Task: estimate the HSE06 result for InGaN2 in Cm (remark: doubtful: it includes the strain energy of another functional's geometry).
Answer: mixing energy relative to InN and GaN in the P63mc structure 59.79 meV/atom